First-principles data

SrLaAuGa (F-43m) by r²SCAN -> E_form -0.65 eV atom⁻¹
MgHg6Te7 (R3m) by r2SCAN-L (remark: doubtful: it includes the strain energy of another functional's geometry) -> E_form -0.24 eV atom⁻¹
tetragonal InNi2Zn (P4/mmm, #123) by HSE -> E_form -0.19 eV atom⁻¹
orthorhombic CuGeTe (Pmn21, #31) by GGA-PBEsol -> E_form 0.05 eV atom⁻¹
orthorhombic Au2CuGeSr (Imm2, #44) by r2SCAN+SOC -> E_form -0.44 eV atom⁻¹
monoclinic Hf2TaTi8Zr (C2/m, #12) by SevenNet-l3i5 (machine-learned potential) -> E_form 0.01 eV atom⁻¹
tetragonal Au5CaZn (I-4m2, #119) by r²SCAN -> E_form -0.45 eV atom⁻¹
triclinic C2CaN2SSe (P-1, #2) by r²SCAN (remark: doubtful: it relaxed to a cell whose proportions differ from the given one's by over 8%) -> E_form -0.48 eV atom⁻¹
ScGaN2 (R3m) by r²SCAN -> E_form -1.19 eV atom⁻¹
tetragonal CdMgP4Pb2 (I-4, #82) by GGA-PBEsol -> E_form 0.02 eV atom⁻¹
Ni2AgIn (P4/mmm) by SevenNet-l3i5 (machine-learned potential) -> E_form 0.02 eV atom⁻¹
tetragonal Al2CoYZn (I4mm, #107) by GGA-PBEsol -> E_form -0.41 eV atom⁻¹
monoclinic Mg2Pb4S3Se3 (Cm, #8) by r²SCAN -> E_form -0.92 eV atom⁻¹
hexagonal RbS4TlY2 (P-6m2, #187) by r²SCAN -> E_form -1.96 eV atom⁻¹
tetragonal CHfInTi2 (P4/mmm, #123) by SOGGA -> E_form -0.59 eV atom⁻¹
tetragonal Al3GaGd (I4mm, #107) by SevenNet-l3i5 (machine-learned potential) -> E_form -0.38 eV atom⁻¹
orthorhombic GaIrS (Pmn21, #31) by GGA-PBEsol -> E_form -0.48 eV atom⁻¹
tetragonal AsGa2InP2 (I-4m2, #119) by optB88-vdW -> E_form -0.31 eV atom⁻¹
monoclinic Hg2I6LiNa (Cm, #8) by r2SCAN+D3(BJ) -> E_form -0.98 eV atom⁻¹
YZrAl4 (F-43m) by rSCAN (remark: doubtful: it includes the strain energy of another functional's geometry) -> E_form -0.58 eV atom⁻¹
YTiPt4Al2 (P-6m2) by r²SCAN -> E_form -1.14 eV atom⁻¹
In3Al2P4N (Imm2) by GGA-PBEsol -> E_form -0.29 eV atom⁻¹
monoclinic NbS3Se3W2 (Cm, #8) by SCAN+rVV10 (remark: doubtful: it includes the strain energy of another functional's geometry) -> E_form -0.83 eV atom⁻¹
LaYGaSi (F-43m) by OFR2 -> E_form -0.54 eV atom⁻¹
orthorhombic Ge3O4Zn (Pmm2, #25) by HSE (remark: doubtful: it includes the strain energy of another functional's geometry) -> E_form -1.02 eV atom⁻¹
BaCuGe (P-6m2) by HSE (remark: doubtful: it includes the strain energy of another functional's geometry) -> E_form -0.37 eV atom⁻¹
cubic VW (Fd-3m, #227) by PET-OMAD-S (machine-learned potential) -> E_form -0.08 eV atom⁻¹
tetragonal FNZn2 (I41/amd, #141) by MS0 -> E_form -0.70 eV atom⁻¹
In3Ga3AlAs7 (R3m) by LDA (remark: doubtful: it includes the strain energy of another functional's geometry) -> E_form -0.27 eV atom⁻¹
SrCdAg5 (I-4m2) by HSE -> E_form -0.17 eV atom⁻¹
Ga2PBi (I-42d) by PET-OMAD-S (machine-learned potential) -> E_form -0.12 eV atom⁻¹
tetragonal CdMg2Te5Zn2 (I-4m2, #119) by PET-MAD-S 1.6 (machine-learned potential) -> E_form -0.78 eV atom⁻¹